Calculated properties

## BiAt3 in R-3
PET-MAD-S 1.6+D3(BJ) (machine-learned potential) results
lowest zone-centre optic mode frequency (negative when imaginary): 25.04 cm⁻¹

## PbSnS3 in Cmcm
HLE17 results
calculated direct band gap: 1.214 eV
experiment: PbSnS3 (orthorhombic, Pnma): band gap 1.05 eV

## Ca4S3 in R-3m
MVS results
mean density of states in a window of roughly ±0.2 eV centred on EF: 0.125 states/eV per atom

## Cu3AgGa2Al2Te8 in C2, ε_biax = +1.6% in the (001) plane
HSE results
cell length a: 8.716 Å
unit-cell parameter b: 12.62 Å
c lattice constant: 8.499 Å
crystal density: 5.372 g/cm^3
avg. NN distance rNN: 2.641 Å
min. Te–1NN distance: 2.611 Å